First-principles data

At the HSEsol level, Cs6CaSn8 [No. 205] shows a theoretical minimum direct band gap of 2.11 eV, a theoretical E_gap with SO coupling of 2.05 eV, a density of 3.82 g cm⁻³ and an energy relative to competing phases of 43 meV per atom.

At the r2SCAN meta-GGA level, In2WO5 [No. 14] shows a theoretical minimum direct band gap of 0.98 eV.

At the r2SCAN meta-GGA level, La3MoN5 [No. 130] (ISPIN = 1) shows a theoretical minimum direct band gap of 1.36 eV.

At the HSE06 hybrid DFT level, YCrS3 [Pnma] shows a theoretical minimum direct band gap of 1.73 eV.